compound & case & functional & remark & calculated mean energy of the Ru d level in the gap (above the valence band edge) [eV] & calculated bottom of the Ru d level in the gap (above the valence band edge) [eV] & calculated top of the Ru d level in the gap (above the valence band edge) [eV] & filling of the Ru d level in the gap [%] & share on Ru of the Ru d level in the gap [%] \\
\hline
2H-WS2 (P63/mmc) with Ru on 4.17% of the W sites (7.7×10²⁰ cm⁻³) & bulk layered crystal, periodic array of neutral dopants, at the undoped r2SCAN+rVV10 lattice, site symmetry mm2, no spin-orbit coupling & r2SCAN on r2SCAN+rVV10 geometries & not checked against measurements; another form is close in energy, and other methods may prefer it; the valence band edge is ill-defined & 1.12 & 0.920 & 1.27 & 0.0 & 35 \\